Compound	Space group	Method	Remark	Result
Gd4Te7	P-4m2	r²SCAN	without scattering by electrons or spins; metallic, and in good metals electrons carry most of the heat; the lattice part leaves out scattering by electrons, so may be too high	lattice thermal conductivity along a at 300 K by the Boltzmann equation in r2SCAN 2.79 W/(m K); lattice thermal conductivity along b at 300 K by the Boltzmann equation in r2SCAN 2.79 W/(m K); lattice thermal conductivity along c at 300 K by the Boltzmann equation in r2SCAN 1.56 W/(m K); mean lattice thermal conductivity with one isotope of each element at 300 K by the Boltzmann equation in r2SCAN 2.42 W/(m K); lattice thermal conductivity in its best direction at 300 K by the Boltzmann equation in r2SCAN 2.79 W/(m K)
ThAl4Si2(1 5 1)	Cmmm	r²SCAN	-	surface energy 0.98 J/m2
Zr3SnO	Cmcm	the bands' velocities (r²SCAN, with PBEsol's spin-orbit correction)	-	plasma energy in r2SCAN 3.08 eV
Fe2Zn3	I4/mmm	r²SCAN+rVV10	-	volume 12.9 Å³/atom
FeCo4Al	C2/m	r²SCAN	-	energy of formation -0.21 eV/atom
Na2PbO2	Pbcn	r²SCAN+rVV10	-	shear modulus 16 GPa; Young's modulus 42 GPa
LiGeSbSe3	P3m1	r²SCAN+rVV10	-	density 5.32 g/cm³; energy above competing phases 47 meV/atom; cohesive energy 3.29 eV/atom
TiSnS2	R-3m	r²SCAN	-	energy of formation -1.11 eV/atom